Relaxed structures from a DFT study of O3 adsorbed on Ru(10-15) precovered with 8.9 O per nm²

They can include metastable forms and reference structures, such as a clean host or a free molecule. Learned potentials proposed many of the starting structures, and made any amorphous part.

A slab (O15Ru80), relaxed in rev-vdW-DF2 with the first 40 atoms held:
95
Lattice="12.5651 0 0 -1.1695 10.7792 0 0 0 22.5" pbc="T T F"
Ru 6.883 0.747 6
Ru 6.591 3.442 6
Ru 6.299 6.136 6
Ru 6.006 8.831 6
Ru 0.308 0.034 6.134
Ru 0.016 2.728 6.134
Ru -0.276 5.423 6.134
Ru -0.569 8.118 6.134
Ru 4.544 1.856 6.804
Ru 4.252 4.551 6.804
Ru 3.96 7.246 6.804
Ru 3.667 9.941 6.804
Ru 10.535 1.143 6.937
Ru 10.242 3.838 6.937
Ru 9.95 6.533 6.937
Ru 9.657 9.227 6.937
Ru 2.498 0.271 7.607
Ru 2.205 2.966 7.607
Ru 1.913 5.661 7.607
Ru 1.621 8.355 7.607
Ru 8.196 2.252 7.741
Ru 7.903 4.947 7.741
Ru 7.611 7.642 7.741
Ru 7.318 10.337 7.741
Ru 0.159 1.381 8.411
Ru -0.134 4.075 8.411
Ru -0.426 6.77 8.411
Ru -0.718 9.465 8.411
Ru 6.149 0.667 8.544
Ru 5.857 3.362 8.544
Ru 5.564 6.057 8.544
Ru 5.272 8.752 8.544
Ru 10.385 2.49 9.214
Ru 10.092 5.185 9.214
Ru 9.8 7.88 9.214
Ru 9.508 10.574 9.214
Ru 3.81 1.777 9.348
Ru 3.518 4.471 9.348
Ru 3.225 7.166 9.348
Ru 2.933 9.861 9.348
Ru 8.367 0.901 10.012
Ru 8.066 3.6 10.025
Ru 7.775 6.307 10.024
Ru 7.457 8.989 9.988
Ru 1.744 0.188 10.124
Ru 1.456 2.891 10.126
Ru 1.166 5.575 10.127
Ru 0.871 8.274 10.118
Ru 5.96 2.036 10.849
Ru 5.671 4.716 10.783
Ru 5.399 7.403 10.801
Ru 5.091 10.073 10.811
Ru 11.952 1.288 10.923
Ru 11.67 3.987 10.906
Ru 11.386 6.699 10.915
Ru 11.125 9.385 10.904
Ru 3.988 0.437 11.649
Ru 3.693 3.134 11.648
Ru 9.402 5.134 11.675
Ru 3.421 5.805 11.702
Ru 9.103 7.765 11.749
Ru 3.103 8.515 11.657
Ru 8.816 10.514 11.744
Ru 9.622 2.397 11.811
Ru 1.505 1.512 12.393
Ru 1.198 4.246 12.408
Ru 0.941 6.915 12.414
Ru 0.65 9.614 12.405
Ru 7.609 0.914 12.468
Ru 7.039 6.222 12.499
Ru 6.651 8.883 12.523
Ru 7.429 3.479 12.587
O 8.464 9.087 13.139
O 2.809 0.305 13.307
Ru 11.81 2.658 13.258
O 2.462 2.998 13.277
Ru 11.483 5.342 13.265
O 2.219 5.695 13.349
Ru 11.281 8.014 13.264
O 1.936 8.391 13.329
Ru 4.57 10.019 13.333
Ru 10.968 10.769 13.275
Ru 5.343 1.963 13.412
Ru 5.129 4.607 13.367
Ru 4.804 7.392 13.358
O 8.65 2.222 13.594
O 7.034 4.918 13.962
O 11.2 3.949 14.54
O 11.593 1.266 14.574
O 10.976 6.649 14.572
O 10.829 9.354 14.559
O 5.415 0.453 14.652
O 4.8 3.288 14.651
O 4.783 7.219 15.197
O 5.396 7.34 16.289

A slab (O15Ru80), relaxed in rev-vdW-DF2 with the first 40 atoms held:
95
Lattice="12.5651 0 0 -1.1695 10.7792 0 0 0 22.5" pbc="T T F"
Ru 6.883 0.747 6
Ru 6.591 3.442 6
Ru 6.299 6.136 6
Ru 6.006 8.831 6
Ru 0.308 0.034 6.134
Ru 0.016 2.728 6.134
Ru -0.276 5.423 6.134
Ru -0.569 8.118 6.134
Ru 4.544 1.856 6.804
Ru 4.252 4.551 6.804
Ru 3.96 7.246 6.804
Ru 3.667 9.941 6.804
Ru 10.535 1.143 6.937
Ru 10.242 3.838 6.937
Ru 9.95 6.533 6.937
Ru 9.657 9.227 6.937
Ru 2.498 0.271 7.607
Ru 2.205 2.966 7.607
Ru 1.913 5.661 7.607
Ru 1.621 8.355 7.607
Ru 8.196 2.252 7.741
Ru 7.903 4.947 7.741
Ru 7.611 7.642 7.741
Ru 7.318 10.337 7.741
Ru 0.159 1.381 8.411
Ru -0.134 4.075 8.411
Ru -0.426 6.77 8.411
Ru -0.718 9.465 8.411
Ru 6.149 0.667 8.544
Ru 5.857 3.362 8.544
Ru 5.564 6.057 8.544
Ru 5.272 8.752 8.544
Ru 10.385 2.49 9.214
Ru 10.092 5.185 9.214
Ru 9.8 7.88 9.214
Ru 9.508 10.574 9.214
Ru 3.81 1.777 9.348
Ru 3.518 4.471 9.348
Ru 3.225 7.166 9.348
Ru 2.933 9.861 9.348
Ru 8.34 0.901 10.002
Ru 8.05 3.599 10.004
Ru 7.753 6.296 10.004
Ru 7.463 8.99 10.006
Ru 1.778 0.197 10.12
Ru 1.484 2.889 10.116
Ru 1.192 5.582 10.116
Ru 0.902 8.274 10.12
Ru 5.983 2.014 10.804
Ru 5.692 4.71 10.805
Ru 5.401 7.4 10.806
Ru 5.099 10.096 10.81
Ru 11.979 1.309 10.949
Ru 11.396 6.68 10.949
Ru 11.093 9.383 10.942
Ru 11.706 3.997 10.991
Ru 3.934 0.423 11.589
Ru 3.636 3.119 11.593
Ru 3.343 5.82 11.595
Ru 3.057 8.516 11.59
Ru 9.688 2.412 11.826
Ru 9.396 5.11 11.825
Ru 9.106 7.809 11.838
Ru 8.815 10.493 11.839
Ru 1.696 1.552 12.337
Ru 1.443 4.246 12.327
Ru 1.111 6.933 12.337
Ru 0.827 9.633 12.339
Ru 7.483 0.811 12.517
Ru 7.173 3.506 12.52
Ru 6.897 6.202 12.521
Ru 6.608 8.897 12.518
O 9.299 1.007 13.225
O 8.979 3.7 13.2
O 8.716 6.4 13.223
Ru 11.39 8.063 13.172
O 8.426 9.093 13.244
Ru 11.1 10.737 13.172
Ru 11.974 2.667 13.253
Ru 11.683 5.354 13.253
Ru 5.279 1.933 13.353
Ru 4.985 4.633 13.353
Ru 4.698 7.328 13.354
Ru 4.408 10.021 13.357
O 0.522 4.147 14.043
O 0.721 1.407 14.062
O 0.128 6.866 14.062
O -0.169 9.525 14.06
O 5.241 0.569 14.695
O 4.96 3.265 14.69
O 4.671 5.962 14.694
O 4.366 8.653 14.694
O 10.918 2.737 14.913
O 10.666 5.059 14.912
O 11.012 3.923 15.659

A slab (O15Ru80), relaxed in rev-vdW-DF2 with the first 40 atoms held:
95
Lattice="12.5651 0 0 -1.1695 10.7792 0 0 0 22.5" pbc="T T F"
Ru 6.883 0.747 6
Ru 6.591 3.442 6
Ru 6.299 6.136 6
Ru 6.006 8.831 6
Ru 0.308 0.034 6.134
Ru 0.016 2.728 6.134
Ru -0.276 5.423 6.134
Ru -0.569 8.118 6.134
Ru 4.544 1.856 6.804
Ru 4.252 4.551 6.804
Ru 3.96 7.246 6.804
Ru 3.667 9.941 6.804
Ru 10.535 1.143 6.937
Ru 10.242 3.838 6.937
Ru 9.95 6.533 6.937
Ru 9.657 9.227 6.937
Ru 2.498 0.271 7.607
Ru 2.205 2.966 7.607
Ru 1.913 5.661 7.607
Ru 1.621 8.355 7.607
Ru 8.196 2.252 7.741
Ru 7.903 4.947 7.741
Ru 7.611 7.642 7.741
Ru 7.318 10.337 7.741
Ru 0.159 1.381 8.411
Ru -0.134 4.075 8.411
Ru -0.426 6.77 8.411
Ru -0.718 9.465 8.411
Ru 6.149 0.667 8.544
Ru 5.857 3.362 8.544
Ru 5.564 6.057 8.544
Ru 5.272 8.752 8.544
Ru 10.385 2.49 9.214
Ru 10.092 5.185 9.214
Ru 9.8 7.88 9.214
Ru 9.508 10.574 9.214
Ru 3.81 1.777 9.348
Ru 3.518 4.471 9.348
Ru 3.225 7.166 9.348
Ru 2.933 9.861 9.348
Ru 8.37 0.908 10.011
Ru 8.079 3.611 10.042
Ru 7.745 6.303 10.003
Ru 7.467 8.989 10.001
Ru 1.739 0.203 10.118
Ru 1.451 2.877 10.122
Ru 1.163 5.592 10.127
Ru 0.872 8.26 10.118
Ru 5.962 2.024 10.846
Ru 5.665 4.72 10.785
Ru 5.404 7.396 10.817
Ru 5.088 10.076 10.812
Ru 11.958 1.286 10.936
Ru 11.665 4.011 10.938
Ru 11.418 6.699 10.888
Ru 11.129 9.37 10.921
Ru 3.983 0.438 11.642
Ru 3.688 3.124 11.644
Ru 9.4 5.118 11.716
Ru 3.41 5.804 11.691
Ru 3.103 8.516 11.654
Ru 8.801 10.516 11.74
Ru 9.607 2.402 11.82
Ru 9.104 7.814 11.776
Ru 1.513 1.518 12.4
Ru 1.231 4.23 12.395
Ru 0.677 9.639 12.39
Ru 7.611 0.903 12.467
Ru 0.94 6.902 12.458
Ru 6.646 8.909 12.528
Ru 7.407 3.452 12.607
Ru 7.025 6.204 12.577
Ru 11.571 5.272 13.181
O 8.941 6.398 13.195
Ru 11.332 8.117 13.171
O 8.444 9.178 13.193
Ru 12.132 0.025 13.293
O 2.818 0.313 13.311
Ru 11.821 2.589 13.29
O 2.476 2.998 13.284
Ru 5.106 4.602 13.345
O 1.954 8.396 13.328
Ru 4.564 10.012 13.338
Ru 5.333 1.951 13.407
O 2.251 5.683 13.362
Ru 4.809 7.382 13.364
O 8.657 2.221 13.607
O 6.969 4.821 14.019
O 4.79 3.279 14.642
O 11.362 4.113 14.555
O 10.928 9.189 14.565
O 5.412 0.45 14.657
O 11.688 1.264 14.652
O 4.832 7.243 15.206
O 5.5 7.299 16.272

A slab (O15Ru80), relaxed in rev-vdW-DF2 with the first 40 atoms held:
95
Lattice="12.5651 0 0 -1.1695 10.7792 0 0 0 22.5" pbc="T T F"
Ru 6.883 0.747 6
Ru 6.591 3.442 6
Ru 6.299 6.136 6
Ru 6.006 8.831 6
Ru 0.308 0.034 6.134
Ru 0.016 2.728 6.134
Ru -0.276 5.423 6.134
Ru -0.569 8.118 6.134
Ru 4.544 1.856 6.804
Ru 4.252 4.551 6.804
Ru 3.96 7.246 6.804
Ru 3.667 9.941 6.804
Ru 10.535 1.143 6.937
Ru 10.242 3.838 6.937
Ru 9.95 6.533 6.937
Ru 9.657 9.227 6.937
Ru 2.498 0.271 7.607
Ru 2.205 2.966 7.607
Ru 1.913 5.661 7.607
Ru 1.621 8.355 7.607
Ru 8.196 2.252 7.741
Ru 7.903 4.947 7.741
Ru 7.611 7.642 7.741
Ru 7.318 10.337 7.741
Ru 0.159 1.381 8.411
Ru -0.134 4.075 8.411
Ru -0.426 6.77 8.411
Ru -0.718 9.465 8.411
Ru 6.149 0.667 8.544
Ru 5.857 3.362 8.544
Ru 5.564 6.057 8.544
Ru 5.272 8.752 8.544
Ru 10.385 2.49 9.214
Ru 10.092 5.185 9.214
Ru 9.8 7.88 9.214
Ru 9.508 10.574 9.214
Ru 3.81 1.777 9.348
Ru 3.518 4.471 9.348
Ru 3.225 7.166 9.348
Ru 2.933 9.861 9.348
Ru 8.362 0.901 10.04
Ru 8.055 3.596 10.016
Ru 7.776 6.305 10.021
Ru 7.455 8.984 9.997
Ru 1.744 0.185 10.119
Ru 1.458 2.901 10.132
Ru 1.169 5.566 10.127
Ru 0.877 8.277 10.114
Ru 5.669 4.717 10.781
Ru 5.41 7.406 10.832
Ru 5.083 10.079 10.788
Ru 11.956 1.306 10.926
Ru 5.979 2.025 10.88
Ru 11.681 3.991 10.877
Ru 11.398 6.682 10.924
Ru 11.131 9.385 10.919
Ru 3.982 0.436 11.652
Ru 3.679 3.14 11.659
Ru 9.398 5.125 11.67
Ru 3.406 5.803 11.7
Ru 9.115 7.755 11.742
Ru 3.105 8.533 11.678
Ru 8.837 10.506 11.736
Ru 9.608 2.404 11.791
Ru 1.515 1.495 12.386
Ru 0.964 6.949 12.41
Ru 0.673 9.6 12.399
Ru 1.165 4.249 12.451
Ru 7.05 6.231 12.496
Ru 7.68 0.917 12.603
Ru 7.425 3.498 12.588
Ru 6.735 8.882 12.555
O 8.599 9.063 13.145
Ru 11.835 2.585 13.168
Ru 11.496 5.422 13.167
O 2.794 0.297 13.3
O 2.455 2.991 13.281
Ru 5.138 4.631 13.347
O 2.218 5.708 13.35
Ru 4.799 7.359 13.345
Ru 11.303 8.082 13.305
Ru 4.53 10.043 13.334
Ru 10.999 10.681 13.301
Ru 5.308 1.957 13.421
O 1.962 8.402 13.355
O 8.708 2.328 13.609
O 7.047 4.936 13.979
O 6.409 10.246 14.003
O 5.129 0.485 14.618
O 11.706 1.429 14.556
O 4.804 3.325 14.633
O 11.154 6.497 14.583
O 11.052 9.378 14.682
O 4.94 7.251 15.184
O 5.657 7.276 16.216

A slab (O12Ru80), relaxed in rev-vdW-DF2 with the first 40 atoms held:
92
Lattice="12.5651 0 0 -1.1695 10.7792 0 0 0 22.5" pbc="T T F"
Ru 6.883 0.747 6
Ru 6.591 3.442 6
Ru 6.299 6.136 6
Ru 6.006 8.831 6
Ru 0.308 0.034 6.134
Ru 0.016 2.728 6.134
Ru -0.276 5.423 6.134
Ru -0.569 8.118 6.134
Ru 4.544 1.856 6.804
Ru 4.252 4.551 6.804
Ru 3.96 7.246 6.804
Ru 3.667 9.941 6.804
Ru 10.535 1.143 6.937
Ru 10.242 3.838 6.937
Ru 9.95 6.533 6.937
Ru 9.657 9.227 6.937
Ru 2.498 0.271 7.607
Ru 2.205 2.966 7.607
Ru 1.913 5.661 7.607
Ru 1.621 8.355 7.607
Ru 8.196 2.252 7.741
Ru 7.903 4.947 7.741
Ru 7.611 7.642 7.741
Ru 7.318 10.337 7.741
Ru 0.159 1.381 8.411
Ru -0.134 4.075 8.411
Ru -0.426 6.77 8.411
Ru -0.718 9.465 8.411
Ru 6.149 0.667 8.544
Ru 5.857 3.362 8.544
Ru 5.564 6.057 8.544
Ru 5.272 8.752 8.544
Ru 10.385 2.49 9.214
Ru 10.092 5.185 9.214
Ru 9.8 7.88 9.214
Ru 9.508 10.574 9.214
Ru 3.81 1.777 9.348
Ru 3.518 4.471 9.348
Ru 3.225 7.166 9.348
Ru 2.933 9.861 9.348
Ru 8.338 0.904 10.007
Ru 8.046 3.599 10.008
Ru 7.753 6.294 10.007
Ru 7.461 8.989 10.008
Ru 1.78 0.194 10.122
Ru 1.487 2.888 10.122
Ru 1.195 5.583 10.122
Ru 0.903 8.278 10.122
Ru 5.984 2.013 10.806
Ru 5.691 4.708 10.806
Ru 5.399 7.403 10.806
Ru 5.106 10.098 10.806
Ru 11.97 1.299 10.941
Ru 11.679 3.994 10.941
Ru 11.386 6.688 10.941
Ru 11.094 9.383 10.941
Ru 3.928 0.427 11.598
Ru 3.635 3.121 11.597
Ru 3.343 5.817 11.597
Ru 3.05 8.511 11.597
Ru 9.688 2.413 11.841
Ru 9.395 5.109 11.841
Ru 9.103 7.803 11.841
Ru 8.81 10.498 11.841
Ru 1.699 1.548 12.335
Ru 1.409 4.243 12.336
Ru 1.114 6.938 12.335
Ru 0.823 9.632 12.336
Ru 7.485 0.812 12.519
Ru 7.191 3.507 12.521
Ru 6.9 6.202 12.519
Ru 6.607 8.897 12.519
O 9.305 1.009 13.244
Ru 11.966 2.663 13.165
O 9.012 3.704 13.243
Ru 11.673 5.356 13.164
O 8.72 6.399 13.244
Ru 11.381 8.052 13.164
O 8.428 9.094 13.243
Ru 11.088 10.746 13.164
Ru 5.28 1.936 13.354
Ru 4.988 4.632 13.353
Ru 4.696 7.326 13.354
Ru 4.404 10.021 13.353
O 0.689 1.438 14.054
O 0.398 4.133 14.055
O 0.104 6.828 14.054
O -0.188 9.523 14.055
O 5.245 0.57 14.693
O 4.95 3.264 14.692
O 4.658 5.959 14.692
O 4.369 8.654 14.692
